Task: estimate the MACE-MPA-0 (machine-learned potential) result for InGa4N5 in I-4.
Answer: average volume per atom 12.4 Å3/atom

Q: What does PET-OMat-S (machine-learned potential) give for LiInO in Pmmm, No. 47 (15 GPa)?
A: The average volume per atom is 11.7 Å3/atom.